Computed values

Crystal	Space group	Functional	Calculated band gap [eV]
SnBaGe₃O₉	P6̄c2, No. 188	DFT-r2SCAN	3.72
SnCdAg₂SeS₃	Cm, No. 8	DFT-HSE06	1.12
ZrRhCu	Cmcm	DFT-r2SCAN	0.00
Zn₂SiSe₄	I4̄, No. 82	DFT-HSE06	2.82